Calculated properties

Y3In5N8 in #35, +2.4% equibiaxial strain in (001) by LDA → lattice parameter a 6.805 Å, lattice constant b 9.686 Å, c-axis lattice parameter 6.455 Å, ρ 7.437 g/cm³, nearest-neighbor distance averaged over all atoms 2.321 Å, shortest bond length from N to its first coordination sphere 2.263 Å